First-principles data

We ran DFT-r2SCAN on Ba on Hf's site next to Zr on Hf's site in monoclinic HfO2 (space group P21/c) (charge -2) and found that its average Bader charge of 2 O atoms 3.1 Å from the defect center is -1.30 e, its net Bader charge of one oxygen atom located 3.2 Å from the centre of the defect is -1.35 e, its net Bader charge of one oxygen atom located 3.5 Å from the centre of the defect is -1.35 e, its net Bader charge of one oxygen atom located 3.8 Å from the centre of the defect is -1.36 e, its net Bader charge of one oxygen atom located 4.0 Å from the centre of the defect is -1.33 e and its net Bader charge of one oxygen atom located 4.1 Å from the centre of the defect is -1.36 e.